DFT results

Within r2SCAN, Rb3AgI4 (Cmmm) is found to have a mean electron mass of 0.36 electron masses. LiAlS2 (P63/mmc) was studied in mBEEF, where its mean electron mass equals 0.50 electron masses. Within OFR2, PbCd₃SSe₃ (Pmm2) is found to have a mean electron mass of 0.45 electron masses. ZrTiGeS₆ (P3m1) was studied in HSE06+D3(BJ), where its mean electron mass equals 0.42 electron masses. RbTaO₃ (R3̄) was studied in PBEsol (remark: doubtful: two programs disagree under PBEsol), where its mean electron mass equals 1.47 electron masses. Ba₃SrGe₂Se₈ (Pm) was studied in LDA, where its mean electron mass equals 0.34 electron masses. CsKBi₂O₄ (C2) was studied in r2SCAN, where its mean electron mass equals 0.79 electron masses. K₄Sr₄AsPBi₂ (I4mm) was studied in optB88-vdW, where its mean electron mass equals 0.19 electron masses. Within rVV10, SiBiSe3 (R-3) is found to have a mean electron mass of 0.13 electron masses. BaSrTe₂ (R3m) was studied in PBEsol+D3(BJ), where its mean electron mass equals 0.44 electron masses. Within PBEsol, SrGeN2O8 (C2/m) is found to have a mean electron mass of 0.64 electron masses. Al₂CF₂ (P3̄m1) was studied in PBEsol, where its mean electron mass equals 0.52 electron masses. PdPtGe₂S₄Se₂ (Cm) was studied in rVV10, where its mean electron mass equals 0.48 electron masses. NaCd₂GaO₄ (I4̄2m) was studied in r2SCAN+rVV10 (remark: doubtful: it relaxed to a cell whose proportions differ from the given one's by over 8%), where its mean electron mass equals 0.23 electron masses. RbCsI2S6 (Pm) was studied in WC, where its mean electron mass equals 0.67 electron masses. Cd₃Al₂Se₆ (R3) was studied in v2-sregTM, where its mean electron mass equals 0.18 electron masses.